Computed values

Within r²SCAN, the (100) face of TbIrSi₃ (I4mm) is found to have a γ_surf of 1.3 J m⁻².
The (001) face of K₇CuSc₈Cl₁₆F₁₆ (Fmm2) was studied in r²SCAN (remark: may be polar), where its γ_surf equals 0.3 J m⁻².
The (010) surface of SrRuIr2B2 (Cmmm) was studied in r²SCAN, where its γ_surf equals 2.2 J m⁻².
The (110) face of HfZrReCu (F4̄3m) was studied in r2SCAN+rVV10, where its γ_surf equals 2.3 J m⁻².